Computed values

When Gd5Y3O12 [I212121] is calculated with r2SCAN meta-GGA, the phonon mean free path at 50% cumulative lattice thermal conductivity at room temperature (BTE, r2SCAN) is 141.9 nm, the four-phonon scattering rate of heat-carrying phonons normalized to their total rate at room temperature (Boltzmann equation, r2SCAN functional) is 2.1 % and the r2SCAN isotope effect P = (κ_pure − κ_nat)/κ_nat on the lattice thermal conductivity at room temperature is 0.57 %.

We ran PBE0 on Ca₂HfO₄ [Pbca] and found that its ΔEf is -3.3 eV atom⁻¹.

When Ca₃Mn₂Si₃O₁₂ [I4₁/a] is calculated with r²SCAN+U, the B0 is 149 GPa.

We ran r2SCAN meta-GGA on Hg3BeTe4 [P-43m] and found that its magnetic moment is 0.0 μB per atom.

We ran r2SCAN meta-GGA on V4CN [C2/m] and found that its elastic shear modulus is 135 GPa and its Young's modulus (Y) is 342 GPa.

When Li₃BN₂ [P4₂/mnm] (gap: HSE06, wavelength: 589, thickness: 500) is calculated with r²SCAN with independent particles and HSE06's gap, at 589 nm, the n at 589 nm (for ħω < direct Eg) is 1.96 and the Δn at 589 nm (for hν < direct Eg) is 0.119.

When the (110) surface of Ca3Bi2O [Cmcm] is calculated with r²SCAN+rVV10, the surface energy σ is 0.7 J/m^2.

We ran r²SCAN+rVV10 on Sc₃Pt₂ [P4/mbm] and found that its signed spin polarisation of the current (majority +, minority −) is 0.00 %, its √⟨v_F²⟩ is 3.18 10⁵ m/s, its minimum plasma frequency over all directions is 2.48 eV, its ρλ is 20.9 10⁻¹⁶ Ω m², its resistivity–mean free path product along the most favorable axis is 14.5 10⁻¹⁶ Ω m² and its highest ρλ among the transport axes is 26.7 10⁻¹⁶ Ω m².

When chalcopyrite ZnSiAs₂ is calculated with r2SCAN meta-GGA, the high-frequency dielectric constant ε∞ is 10.98, the min. optical phonon freq. (Γ point) is 81 cm^-1 and the top of the phonon spectrum at Γ with the LO–TO correction applied is 409 cm^-1. When it is measured, the electronic permittivity is 10.308 (in the basal plane).

When MgTiF₆ [R3̄] is calculated with r²SCAN+U+rVV10, the smallest principal effective mass of holes is 9.98 m₀, the effective hole mass mh* along the direction of largest mass is 14.8 m₀, the energy separation between the VBM and the opposite-spin valence band edge is 0.00 eV and the splitting between the top two valence bands at the VBM is 0.03 eV.

When ScZrCoSi₂ [C2/m] is calculated with r2SCAN meta-GGA, the atomic volume is 16 Å³ per atom.

We ran r²SCAN+rVV10 on MgCu₂ [Cmcm] and found that its ΔEf is 0.0 eV atom⁻¹. As measured, MgCu2 (Fd-3m) has a formation enthalpy of -33.55 kJ/mol (298 K).

We ran r2SCAN meta-GGA on Zn₂TiON₂ [P6₃mc] and found that its B0 is 164 GPa.

When Tb₃Co₂Zn₃ [Cmcm] (wavelength: 633, thickness: 10) is calculated with r²SCAN, for the best-conducting or the mean polarisation, the lowest plasmon energy for the most conductive or the average polarisation is 13.71 eV.

When orthorhombic Sr2Ge [Pnma] is calculated with Boltzmann equation in r²SCAN, the ratio of coherence conductivity κc to total lattice thermal conductivity κL at room temperature (BTE with the r2SCAN functional) is 16.00 %, the ratio of maximum to minimum directional lattice thermal conductivity at room temperature from the Boltzmann transport equation with the r2SCAN functional is 1.08, the lowest principal lattice thermal conductivity at room temperature from the phonon Boltzmann equation with r2SCAN force constants is 1.17 W/m-K, the mean phonon Γ/ω at room temperature (r2SCAN BTE) is 2.60 % and the average lattice thermal conductivity at room temperature from the Boltzmann transport equation with r2SCAN is 1.22 W/m-K.

We ran Boltzmann equation in r²SCAN+rVV10 on defect chalcopyrite ZnGa2S4 [I-4] and found that its ratio of coherence conductivity κc to total lattice thermal conductivity κL at room temperature (BTE with the r2SCAN functional) is 0.00 %, its ratio of maximum to minimum directional lattice thermal conductivity at room temperature from the Boltzmann transport equation with the r2SCAN functional is 1.32, its lowest principal lattice thermal conductivity at room temperature from the phonon Boltzmann equation with r2SCAN force constants is 13.30 W/m-K, its mean phonon Γ/ω at room temperature (r2SCAN BTE) is 0.80 % and its average lattice thermal conductivity at room temperature from the Boltzmann transport equation with r2SCAN is 14.73 W/m-K.